First-principles data

compound	symmetry	functional	calculated smallest direct gap [eV]
Cd3ZnSeTe3	R3m	HSE06	1.270